Computed values

With PET-OMAD-S (machine-learned potential), we obtain for AlNb3CN [P-3m1] an energy of formation of -0.77 eV per atom.
With MS2, we obtain for SnLa4P [P4/mmm] an energy of formation of -0.75 eV per atom.